Si$_{0.5}$Ge$_{0.5}$(001)/SiO$_2$ interface with Si$_{0.5}$Ge$_{0.5}$ pseudomorphically strained to Si, Si dangling bond (backed by two Si and one Ge, a model of the Pb1 centre) near the interface, 1.0 Å into the Si0.5Ge0.5 from interface 1, total charge 0, reaction: Si• + H2 → Si-H + H
functional: r2SCAN + transition-state theory with a kT/h prefactor
remark: one path at one site in one model; the same calculation in HSE06 missed its lab check
log10 of the ZPE-corrected forward rate constant in s⁻¹ at 125 °C: -1.0
log10 of the ZPE-corrected forward rate constant in s⁻¹ at 400 °C: 4.9

methylated amorphous SiO$_2$ with 2.8 Si-CH$_3$/nm² and 1.4 OH/nm² (model of SiOCH), reaction [C2H3O2]* + RuCp2 → C5H5* + [C2H3O2]Ru(C5H5) (RuCp2 = bis(cyclopentadienyl)ruthenium) at a full inhibitor layer of acetic acid (bound by AcOH + OH* → C2H3O2* + H2O; 0.7 per nm²), surface cell area 1.45 nm², p = 10 Pa
functional: transition-state theory on r2SCAN+rVV10
remark: not checked against measurements; a higher saddle may lie on the way; from a constrained structure, not a true saddle; one patch of a glass that a learned potential made; the slab may have a lower form; with estimated vibrations
log10 of the first-order pre-exponential factor for reaction of the adsorbed species in s⁻¹ at 250 °C: 12.0
log10 of the surface reaction rate constant relative to the adsorbed state, k in s⁻¹, T = 250 °C: -22.0

Sc-doped, O-deficient tetragonal ZrO$_2$ (P42/nmc) with Sc on 6.25% of cation sites and compensating vacancies on 1.56% of O sites, -1% biaxial strain relative to the polar phase's (001) plane, lowest-energy orientation for this phase, one Zr$_{30}$Sc$_2$O$_{63}$ SQS cell
functional: PBEsol
remark: not checked against measurements
smallest pseudocubic lattice constant: 4.999 Å
median of the three pseudocubic lattice parameters: 5.080 Å
longest pseudocubic lattice parameter: 5.194 Å

low-density amorphous structure of InGaZnO$_4$ at 5.53 grams per cubic centimetre, Ga atom (bonded to 4 O; 3.90 Å from the defect) at an O vacancy (charge +2; the missing O was bonded to 2 Ga and 2 Zn; nearest metals Zn at 2.1 Å, Ga at 2.3 Å, Ga at 2.4 Å, Zn at 2.4 Å and Ga at 2.9 Å)
functional: r2SCAN
remark: such values missed their lab check; a learned potential made the glass
nuclear quadrupole coupling constant C_Q of ⁷¹Ga: -7.8 MHz
asymmetry parameter η of the electric field gradient tensor: 0.84